## monoclinic perovskite bismuth manganite (space group #15)
DFT (r2SCAN) results
magnetization M: 0.80 μB per atom
measured: saturation moment per atom = 0.72 μB (monoclinic perovskite)